formula	symmetry	system	functional	remark	isotropic ¹⁷⁷Hf hyperfine coupling a [MHz]	axial ¹⁷⁷Hf hyperfine coupling b (A∥ = a + 2b) [MHz]
monoclinic HfO2	P21/c	Ba on Hf's site next to S on O's site, charge -1, spin 1/2, on the O site with 3 Hf at a mean 2.08 Å, about C1 symmetry, nucleus: Hf with 7 O at 2.05 to 2.24 Å and 1 S at 2.71 Å, 2.71 Å from the atom with the most spin	r2SCAN on HSE06 geometries	this charge is never the stable one; the isotropic part lacks core polarization	-11.3	0.31